crystal; symmetry; case; functional; remark; result
Ti2NbC; -; (100) film, ~10 Å thick, indexed on the ordered crystal's axes, outermost Ti replaced by Cr; HSE12s; -; "density of states within about 0.2 eV of the Fermi level 0.408 states/eV per atom; spin polarisation near the Fermi level -3.83 %; largest spin moment on one atom 2.723 μB"
Ir2Cu3; R-3m; (10-11) surface, slab thickness = 6.9 Å; HSE06; -; density of states within about 0.2 eV of the Fermi level 0.424 states/eV per atom
Y5Pd4In; P4/mmm; (110) surface, slab thickness = 9.9 Å; r2SCAN; doubtful; density of states within about 0.2 eV of the Fermi level 0.671 states/eV per atom
Fe3Pt2Pd; P4/mmm; (101) surface, 10.4 Å film; rev-vdW-DF2; -; "density of states within about 0.2 eV of the Fermi level 0.858 states/eV per atom; spin polarisation near the Fermi level -60.55 %; largest spin moment on one atom 3.002 μB"
V3SiC; Cmcm; (110) surface, slab thickness = 5.8 Å; PBEsol; -; density of states within about 0.2 eV of the Fermi level 0.942 states/eV per atom
HfZrVN3; Imm2; -; HSE06; -; "density of states within about 0.2 eV of the Fermi level 0.147 states/eV per atom; spin polarisation near the Fermi level -31.40 %; largest spin moment on one atom 2.103 μB"
VMo4Si3; I4/mcm; (101) surface, slab thickness = 6.4 Å; HSE06; -; density of states within about 0.2 eV of the Fermi level 0.473 states/eV per atom
Y5PtZn4; P4/mmm; (110) surface, 5.0 Å film; LDA; -; density of states within about 0.2 eV of the Fermi level 1.254 states/eV per atom